Calculated properties

PBE run on NiAs-type nickel bismuthide [No. 194] finished: density of states N(E) averaged over approximately EF ± 0.2 eV = 0.675 states/eV per atom, mean Fermi velocity ⟨vF⟩ = 5.947 10⁵ m/s
WC run on Ir [Im-3m] finished: density of states N(E) averaged over approximately EF ± 0.2 eV = 1.809 states/eV per atom, mean Fermi velocity ⟨vF⟩ = 3.776 10⁵ m/s, spin polarisation of the electronic states near the Fermi level = -14.63 %, maximum site-projected spin moment = 0.477 Bohr magnetons